First-principles data

diffusion of the Al vacancy along the metastable form of the coincidence interface of Al-terminated θ-CuAl2(001) with N-terminated WC-type TaN(0001) (3:15 heterointerface supercell, azimuthal angle 15°, misfit strain of 0.1% and -3.7% accommodated in TaN) was studied in RPBE (remark: the same calculation in r2SCAN missed its lab check; an idealized interface; the clean interface may be only metastable; a lower structure may exist), where its segregation energy from the same defect in bulk CuAl2 (negative if bound) equals -1.34 eV. Within RPBE, diffusion of the Cu self-interstitial along the metastable form of the Σ5 (310)[001] symmetric tilt grain boundary in θ-CuAl2 (remark: not checked against measurements; metastable, as the host can rebuild around the defect) is found to have a segregation energy from the same defect in bulk CuAl2 (negative if bound) of -1.03 eV.